Task: estimate the DFT (r2SCAN) result for Sr₃Ta₂O₇ [I4/mmm].
Answer: second-order elastic constant C11 346 GPa, second-order elastic constant C12 74.0 GPa, second-order elastic constant C13 88.4 GPa, second-order elastic constant C33 288 GPa, second-order elastic constant C44 58.5 GPa and second-order elastic constant C66 53.3 GPa

Task: estimate the DFT (r2SCAN) result for YHfCo2Zn [Imm2].
Answer: average volume per atom 17 Å^3/atom

Q: What does DFT (r2SCAN) give for Au5GaAl [Imma]?
A: The reflectance at 450 nm is 69 %, the reflectance at 550 nm is 77 %, the reflectance at 633 nm is 81 % and the reflectance at 650 nm is 82 %.

Task: estimate the r2SCAN+U result for TlMnF4 [C2/c].
Answer: unsigned on-site spin magnetic moment (Mn, w/ SOC) 3.29 μB and net spin moment with SOC 4.00 μB per formula unit

Q: What does r2SCAN+rVV10 give for Cs2TiI4Cl2 [C2/m]?
A: The average electron effective mass is 3.10 m₀.

Task: estimate the r2SCAN+U result for BaSrCaFeO₆ [F-43m].
Answer: imaginary part of the interband dielectric function at 3 eV 8.9 and imaginary part of the interband dielectric function at 5 eV 4.7

Task: estimate the DFT (r2SCAN) result for Fe5Al [C2/m].
Answer: 3d orbital population per Fe atom (occupied states) 6.8, occupied Fe 3d band center relative to the Fermi level -2.37 eV, 3p orbital population per Al atom (occupied states) 2.7 and occupied Al 3p band center relative to the Fermi level -3.71 eV

Task: estimate the hybrid DFT (HSE06) result for HgMnI₂ [R-3m].
Answer: calculated electronic band gap 2.8 eV

Q: What does DFT (r2SCAN) give for LaVO4 [P21/c]?
A: The second-order elastic constant C46 is -11.3 GPa.

Task: estimate the DFT (r2SCAN) result for Co₂ZnGa [P4/mmm].
Answer: unscreened plasma energy of the conduction electrons 4.00 eV, first (lowest) plasmon energy 16.75 eV, solar absorptivity of the opaque material 45 %, visible light transmittance of a 10 nm film 24 % and mean interband ε″ (800–2500 nm) 28

Q: What does DFT (r2SCAN) give for Sc4PdPt2Zn [R-3m]?
A: The unscreened plasma energy of the conduction electrons is 4.85 eV, the minimum unscreened plasma energy over polarizations is 4.56 eV, the first (lowest) plasmon energy is 13.00 eV, the plasmonic quality factor −ε_1/ε_2 at 633 nm is 0.61, the solar absorptivity of the opaque material is 40 % and the visible light transmittance of a 10 nm film is 57 %.

Q: What does DFT (r2SCAN) give for Ag3PdF8 [R-3m]?
A: The formation energy per atom is -1.4 eV atom⁻¹.

Task: estimate the DFT (r2SCAN) result for HfCo₂Cu [P4/mmm].
Answer: perceptual lightness L* 82, color coordinate a* 0.00, b* coordinate in CIELAB colour space 5 and C* 5

Task: estimate the DFT (r2SCAN) result for HfZn₂Al₅ [C2/m].
Answer: Zn–Zn nearest-neighbor distance 2.52 Å, Zn–Al nearest-neighbor distance 2.61 Å and Hf–Al nearest-neighbor distance 2.74 Å

Task: estimate the r2SCAN+rVV10 result for C12H8Br2N4Ni [Fdd2].
Answer: effective density of states in the valence band at 300 K 1.1e+20 cm^-3, valence-band separation E_v1 − E_v2 within the VBM spin channel 0.00 eV and splitting between the highest spin-up and highest spin-down valence states 0.50 eV

Task: estimate the DFT (r2SCAN) result for HfFe₃P₂ [C2/m].
Answer: net spin moment 0.1 μB per atom

Task: estimate the DFT (r2SCAN) result for Yb3Cu6Sn5 [Immm].
Answer: ρ × λ (worst axis) 18.7 ×10⁻¹⁶ Ω m²

Task: estimate the hybrid DFT (HSE06) result for Na(ClO₂)F₂ [Cmcm].
Answer: calculated electronic band gap 5.0 eV

Task: estimate the DFT (r2SCAN) result for Nb2BAs [P63/mmc].
Answer: λ at the reflectance dip 520 nm and dip reflectivity R_dip 44 %

Task: estimate the r2SCAN+rVV10 result for Tl₂ScPuS₄ [P2/m].
Answer: average volume per atom 25 Å^3/atom

Q: What does r2SCAN+U give for BaCoF₄ [Cc]?
A: The B_0 is 61 GPa.

Task: estimate the DFT (r2SCAN) result for Sr₂AgO₂F₂ [I4/mmm].
Answer: second-order elastic constant C11 207 GPa, second-order elastic constant C12 89.5 GPa, second-order elastic constant C13 35.9 GPa, second-order elastic constant C33 127 GPa, second-order elastic constant C44 27.6 GPa and second-order elastic constant C66 59.7 GPa

Q: What does r2SCAN+U give for FrUCl₆ [R-3m]?
A: The electron density-of-states effective mass is 11 m₀, the conduction band effective density of states N_c at 300 K is 9.6e+20 cm^-3, the energy of the next same-spin conduction band above the lowest conduction band is 0.00 eV, the density of states effective mass of holes is 26 m₀, the effective density of states in the valence band at 300 K is 3.3e+21 cm^-3 and the valence-band separation E_v1 − E_v2 within the VBM spin channel is 0.04 eV.

Q: What does r2SCAN+U+rVV10 give for RbCuFe₂Br₈ [C2/m]?
A: The average on-site plus induced spin moment μ_s per Fe is 5 μB.

Q: What does r2SCAN+U give for KNa₂UF₆ [R3]?
A: The unsigned on-site spin magnetic moment (U, w/ SOC) is 2.35 μB and the net spin moment with SOC is 2.90 μB per formula unit.

Task: estimate the DFT (r2SCAN) result for ScPt₉In₂ [P4/mmm].
Answer: 5p orbital population per In atom (occupied states) 2.1 and occupied In 5p band center relative to the Fermi level -4.72 eV

Q: What does DFT (r2SCAN) give for SrCa3Ti4O12 [Pm]?
A: The bulk modulus (K) is 170 GPa.

Q: What does r2SCAN+rVV10 give for C6H14Mn2N2O10P2 [P21/c]?
A: The Néel transition temperature is 12 K, the molecular-field ordering temperature is 39 K, the Weiss temperature is -50 K, the magnon bandwidth is 3.1 meV, the fastest spin-wave speed is 1.4 km/s and the lowest magnon propagation speed is 0.72 km/s.

Q: What does r2SCAN shifted to the HSE06 gap give for KCe₂PaO₆(O₂) [P2/m]?
A: The static refractive index n(0) is 2.16, the electronic part of the relative permittivity (ε_el) is 4.67, the real refractive index (589 nm) is 2.27, the zero-frequency electronic birefringence Δn(0) is 0.072, the Δn at 589 nm is 0.090 and the V_d is 12.

Q: What does r2SCAN with spin–orbit coupling give for Li3PaI2Cl6 [C2/m]?
A: The valence-band spin splitting is 0.00 meV, the valence-band spin-splitting constant is 0.00 eV Å, the spin splitting of the conduction band is 0.00 meV and the spin-splitting coefficient α for conduction electrons is 0.00 eV Å.

Task: estimate the hybrid DFT (HSE06) result for Ba₂VS₄ [P2₁/m].
Answer: maximum magnitude of the atomic-sphere moment μ(V) 0.88 μB

Q: What does DFT (r2SCAN) give for Na₂Sn(C₂O₄)₂ [C2/c]?
A: The second-order elastic constant C46 is -6.4 GPa.